{"compound": "MgCdZn4O6", "space_group": "C2/m", "method": "GGA-PBEsol", "remark": "without LO-TO splitting", "highest Γ-point phonon frequency [1/cm]": 539}
{"compound": "orthorhombic SrCuO2", "method": "BEEF-vdW", "density of electronic states g(E) within roughly 0.4 eV on either side of the Fermi level [states/eV per atom]": 0.172}
{"compound": "InGa2P3", "space_group": "C2/m", "method": "r²SCAN", "mean bond length at the Ga site for 4-fold coordination [Å]": 2.433}
{"compound": "Hf4VC5", "space_group": "I4/mmm", "system": "neutral missing Hf atom (site 2 of 2), 50-atom supercell, elemental reference states", "method": "rev-vdW-DF2", "remark": "doubtful: it includes the strain energy of another functional's geometry", "defect formation energy [eV]": 8.76}
{"compound": "PtSSe", "space_group": "Cm", "system": "nanosheet, layer count 2", "method": "optB88-vdW", "remark": "doubtful", "conduction band minimum below the vacuum level [eV]": 4.88}
{"compound": "ZrPdAg", "space_group": "I4mm", "system": "(110) facet, film thickness 4.9 Å", "method": "mBEEF", "density of electronic states g(E) within roughly 0.2 eV on either side of the Fermi level [states/eV per atom]": 0.746}
{"compound": "PtSnTe", "space_group": "Pca21", "system": "(100) facet, film thickness 13.0 Å", "method": "HSEsol", "remark": "doubtful: it includes the strain energy of another functional's geometry", "specific surface energy [J/m2]": 0.97}
{"compound": "Ba2IrO3", "space_group": "Immm", "system": "(010) facet, film thickness 4.0 Å", "method": "r²SCAN", "remark": "doubtful", "E_vac − EF [eV]": 1.66}
{"compound": "Li2UF8", "space_group": "I4/mmm", "method": "HSE", "calculated VBM–CBM gap [eV]": 4.74}
{"compound": "La6As2S", "space_group": "C2/m", "method": "SevenNet-l3i5 (machine-learned potential)", "remark": "doubtful: it relaxed to a cell whose proportions differ from the given one's by over 8%", "formation energy from the elements [eV/atom]": -1.13}
{"compound": "Y5ScAsS5", "space_group": "P1", "method": "HSE", "cell volume per atom [A^3/atom]": 20.9}
{"compound": "ordered In0.2Ga0.8As0.8Sb0.2", "space_group": "Imm2", "system": "(100) facet, film thickness 6.2 Å", "method": "HSE", "conduction band minimum below the vacuum level [eV]": 4.54}
{"compound": "tetragonal magnesium cobalt hydride", "system": "neutral Mg antisite on the Co site, 32-atom supercell, elemental reference states", "method": "PET-OMat-S (machine-learned potential)", "defect formation energy [eV]": 3.41}
{"compound": "Y2NiGe", "system": "(010) film, about 8 Å thick (on the ordered crystal's own axes), with Fe for the outermost Ni", "method": "GGA-PBEsol", "calculated VBM–CBM gap [eV]": 0.00}
{"compound": "MnCu4S5", "space_group": "I-4", "method": "MACE-MPA-0 (machine-learned potential)", "remark": "without LO-TO splitting", "highest Γ-point phonon frequency [1/cm]": 358}
{"compound": "Ra4TeSH4", "space_group": "Cmmm", "method": "r²SCAN", "Debye temperature from elastic wave velocities [K]": 161.9}